[HSE06] AlAuSe2 in No. 122, on the lattice of AgAlSe2: conduction-band effective mass = 0.11 mₑ
[HSE06+D3] 1T-HfS2 in P-3m1, -2% uniaxial strain along [0001]: conduction-band effective mass = 0.59 mₑ
[r2SCAN+D3(BJ)] selenium dioxide (SeO2) in No. 26 (remark: doubtful): conduction-band effective mass = 0.98 mₑ
[r2SCAN] Mg6Cd4TeS3Se6 in No. 6: conduction-band effective mass = 0.19 mₑ
[WC] KIBr2 in P63/mmc: conduction-band effective mass = 0.84 mₑ
[mTASK] TlAuCl4 in No. 12, on the lattice of AuTlBr4 (remark: doubtful): conduction-band effective mass = 1.75 mₑ
[r2SCAN] AlGaSSe2 in Cm, Cm order with 57% unlike pairs: conduction-band effective mass = 0.24 mₑ
[r2SCAN] AgCNS in C2/c, -1.5% uniaxial strain along [100]: conduction-band effective mass = 0.66 mₑ
[PBEsol] PbAl2MgO6 in No. 146: conduction-band effective mass = 0.32 mₑ
[v2-sregTM] Mg3HgS3Se in Amm2: conduction-band effective mass = 0.20 mₑ
[r2SCAN] Al5GaSbAs5 in No. 25, +3% shear strain between [100] and [010] (remark: doubtful): conduction-band effective mass = 0.30 mₑ
[r2SCAN] zinc diphosphide (ZnP2) in No. 33, at 20 GPa: conduction-band effective mass = 0.43 mₑ
[TM] Sr2ZrPbO6 in I4/m: conduction-band effective mass = 0.40 mₑ
[HSE06+D3(BJ)] C6H14P4O4Te2 in No. 2, +1.2% biaxial strain in the (001) plane: conduction-band effective mass = 0.85 mₑ
[BEEF-vdW] K2LaNb5O15 in P4/mbm, -3.6% biaxial strain in the (001) plane, other dimensions held: conduction-band effective mass = 0.72 mₑ
[PBEsol] LiTaTe2 in P63/mmc: conduction-band effective mass = 0.40 mₑ
[r2SCAN] HgBa2P2 in No. 36: conduction-band effective mass = 0.22 mₑ
[HSE06] Ag2Rb5KBr4 in No. 12: conduction-band effective mass = 0.62 mₑ
[LDA] K2ZnH4 in I4/mmm: conduction-band effective mass = 0.35 mₑ
[SCAN+rVV10] AgAlTiSe4 in I-4: conduction-band effective mass = 1.00 mₑ
[HISS] Pb2Zn5S7 in R3m: conduction-band effective mass = 1.04 mₑ
[r2SCAN+D3(BJ)] C4H5NO4Se in P-1, on the lattice of C4H5NO4S (remark: doubtful): conduction-band effective mass = 1.87 mₑ
[SCAN] LiAlSe2 in I-42d, -2.4% uniaxial strain along [100], other dimensions held: conduction-band effective mass = 0.39 mₑ
[LDA] K2NiF4-type calcium orthogermanate, -0.75% biaxial strain in the (100) plane: conduction-band effective mass = 0.44 mₑ
[LDA] CaCu2SiSSe3 in No. 8: conduction-band effective mass = 0.17 mₑ
[PBEsol] PtAgCsF6 in No. 149: conduction-band effective mass = 3.21 mₑ
[r2SCAN] potassium tetrachloroaurate (KAuCl4) in No. 14: conduction-band effective mass = 0.92 mₑ
[r2SCAN+rVV10] W2S3Te, free-standing 2D crystal: conduction-band effective mass = 0.44 mₑ
[HSE06] ZrGeO4 in I41/a, +2.25% shear strain between [100] and [001] (remark: doubtful): conduction-band effective mass = 0.99 mₑ
[vdW-DF] CsLaSn2O6 in P4/mmm: conduction-band effective mass = 0.18 mₑ
[r2SCAN+D3(BJ)] PtSnZrS6 in No. 156, +1% biaxial strain in the (0001) plane, other dimensions held: conduction-band effective mass = 0.60 mₑ
[r2SCAN] Tl3SeO4F in No. 140 (remark: doubtful): conduction-band effective mass = 0.52 mₑ